First-principles data

With PET-OMAD-S (machine-learned potential), we obtain for CoO<sub>2</sub>Pt delafossite (uniaxial strain ∥ [0001]: +3%, transverse dimensions constant) a strain-induced change in total energy of 16.58 meV per atom and a uniaxial stress (tension positive) of 17.05 GPa.

Calculations on Fe<sub>2</sub>HfO<sub>9</sub>Sr<sub>3</sub> in #123 with DFT-HSE06 yield a magnetic moment of 0.5 μB per atom.

Calculations on Al<sub>12</sub>NbTa<sub>3</sub> in #229 with DFT-PBEsol yield a R at 589 nm of 51.44 %, a n at 589 nm of 1.752, an extinction coefficient κ (λ = 589 nm) of 2.619, a n at 193 nm of 1.323 and an extinction coefficient κ (λ = 193 nm) of 2.890.

With mBEEF, we obtain for ZrTiN2 in P2/m a density of states within about 0.4 eV of the Fermi energy of 0.434 states/eV per atom.

Calculations on BeHgMgS<sub>3</sub> in #156 with DFT-PBEsol yield an effective mass of electrons of 0.19 m0.

With DFT-HSE06, we obtain for Al<sub>3</sub>IrScSn<sub>2</sub>Y<sub>2</sub> in #38 (in the Y<sub>2</sub>ScIrGa<sub>3</sub>Sn<sub>2</sub> lattice) a density of states within about 0.2 eV of the Fermi energy of 0.217 states/eV per atom.

With PBEsol+DMFT, we obtain for PtTi in #166 a largest persistent d-electron local moment in the paramagnet of 0.244 μB, a maximum instantaneous local moment of a d shell of 1.618 μB and a ratio of the quasiparticle effective mass to the band mass of 1.189.

Calculations on Ba<sub>2</sub>MnO<sub>2</sub>SSeZn in #156 with DFT-PBEsol yield an effective mass of electrons of 0.29 m0.

Calculations on BiCuFe in #129 (uniaxial strain ∥ [001]: +1.6%, transverse dimensions constant) with DFT-PBEsol yield a mean nearest-neighbour distance of 2.622 Å, a smallest first-neighbour distance of copper of 2.526 Å and a longest Cu–neighbour distance in the first coordination sphere of 2.989 Å.

Calculations on GaNi<sub>2</sub>Pt in #119 with MS2 yield a density of states within about 0.2 eV of the Fermi energy of 1.326 states/eV per atom and a mean Fermi speed of 2.136 10⁵ m/s.

Calculations on AlBr<sub>6</sub>GaPb in #146 with r²SCAN+D3(BJ) yield an effective mass of electrons of 2.04 m0.

Calculations on CGaRe<sub>2</sub> in #194 with DFT (LDA) yield a density of states within about 0.2 eV of the Fermi energy of 0.819 states/eV per atom.